Calculated properties

| Formula | Space group | System | measured | Theory | Remark | Electron affinity [eV] |
|---|---|---|---|---|---|---|
| Hf₂TiS₆ (hafnium titanium sulfide) | - | two-dimensional structure | - | HSE | - | 5.2 |
| H₂P₂ZrO₆ | P3̄m1, No. 164 | two-dimensional structure, 1L | - | PBE+D3(BJ) | - | 2.2 |
| CSi2N4 | P21/m | (010) surface, 4.1 Å film | - | GGA-PBEsol | - | 4.8 |
| (112̄0)-oriented InAlPSb surface | R3m, No. 160 | 10.8 Å slab | - | PBE+D3(BJ) | - | 4.1 |
| ScGaN₂ (scandium gallium nitride) | Pmmn, No. 59 | (010) facet, 4.5 Å slab | - | DFT-LDA | - | 2.8 |
| (112̄0)-oriented 2H-SiC surface | P6₃mc, No. 186 | film thickness: 10.8 Å, termination: H | - | GGA-PBEsol | - | 2.4 |
| cuprite (Cu₂O) | - | (111) facet, 7.3 Å slab | Cu2O (cuprite, Pn-3m): electron affinity 3.1 eV (300 K, approximate) | GGA-PBEsol | - | 4.3 |
| Hf₂Sn₂TeS₃Se₄ | - | two-dimensional structure | - | DFT-LDA | doubtful | 6.0 |
| (010)-oriented Al₄As₃Sb surface | Cm, No. 8 | 8.2 Å slab | - | HSE06@PBE | - | 3.9 |
| Tl4H3F | - | sheet | - | GGA-PBE | doubtful | 3.4 |
| Si2GeSn | R3m | (11-20) surface, 6.1 Å film, hydrogen-capped | - | GGA-PBEsol | - | 3.4 |
| Ag2GeS3 | Cmc21 | (010) surface, 6.9 Å film | - | GGA-PBE | - | 4.5 |
| galena (PbS) | - | (001) facet, 12.0 Å slab | PbS (Fm-3m): electron affinity 4.6 eV (300 K) | GGA-PBEsol | - | 3.3 |
| WMoSTe₃ | Pmc2₁, No. 26 | two-dimensional structure, 1L | - | vdW-DF-C09 | doubtful | 3.7 |
| CaCd₂As₂ (calcium cadmium arsenide) | P3̄m1, No. 164 | (112̄0) facet, 6.7 Å slab | - | GGA-PBE | - | 4.2 |
| (110)-oriented zinc-blende GaN surface | F4̄3m, No. 216 | 7.9 Å slab | GaN (P63mc): electron affinity 4.1 eV (n-type) | GGA-PBE | - | 4.0 |